DFT results

SrCa [P4/mmm, #123], (110) face, 14.4 Å film by AM05 → WF 2.59 eV
Sc3InGaN5 [Cm, #8], Zr substituting for Sc (site 3 of 3), 1 in 9 by DFT-PBEsol → substitution energy 0.39 eV
Ba2MnSnO6 [P-3m1, #164] by DFT-r2SCAN → largest on-site spin moment 2.896 Bohr magnetons
VCo3 [I4/mmm], (100) surface, 6.9 Å film by DFT-PBEsol (remark: doubtful) → nearest-neighbor distance averaged over all atoms 2.396 Å, film thickness measured between the outermost atomic centers 5.208 Å, smallest interatomic separation 2.353 Å
ε-molybdic anhydride by DFT-PBE → calculated energy band gap 1.73 eV [observed: MoO3 (Pnma): band gap 2.9 eV (direct)]
hexagonal WSi2 [P6422], (0001) surface, 8.9 Å film by rVV10 → WF 4.49 eV [observed: WSi2 (I4/mmm): work function 4.7 eV (300 K)]
silicon(IV) sulfide, Cl substituting for S in a sheet, 1 in 24 by PET-MAD-S 1.6+D3(BJ) (machine-learned potential) → substitution energy 0.26 eV
In2GaAl2Sb5 [Cm, #8] by DFT-r2SCAN (remark: doubtful: it includes the strain energy of another functional's geometry) → heat of formation -0.23 eV atom⁻¹